Computed values

According to r²SCAN on r²SCAN+rVV10 geometries, the Ca_Li defect at the (11$\bar{2}$0) 180° domain wall in R3c LiNbO$_{3}$ (the Y wall, charge +1, defect at (0.25, 0.25, 0.25) of the non-polar parent's rhombohedral cell, one defect per 82 Å² of wall) (remark: not checked against measurements; uncorrected for its images' field, which can attract the wall) has a barrier for the wall to step through the defect (easier direction) of 0.119 eV, a barrier for the wall to step through the defect (harder direction) of 0.156 eV, a highest overall climb for the wall to pass the defect (easier direction) of 0.246 eV and a highest overall climb for the wall to pass the defect (harder direction) of 0.247 eV. According to LDA on r²SCAN+rVV10 geometries, 180° domain wall on (010) in ferroelectric orthorhombic Pca2_1 Hf$_{0.5}$Zr$_{0.5}$O$_{2}$ with H substituted for O at the wall (with the tetragonal pattern kept and the polar layers in register, cations ordered in planes that alternate along c, charge +1, defect at (0.25, 0.75, 0.25) of the non-polar parent's cell, 3-fold O site, one defect per 53 Å² of wall, wall moving with oxygen staying in its cation tetrahedron) (remark: not checked against measurements; uncorrected for its images' field, which can attract the wall) has a barrier for the wall to step through the defect (easier direction) of 0.034 eV, a barrier for the wall to step through the defect (harder direction) of 0.072 eV, a highest overall climb for the wall to pass the defect (easier direction) of 0.161 eV and a highest overall climb for the wall to pass the defect (harder direction) of 0.188 eV.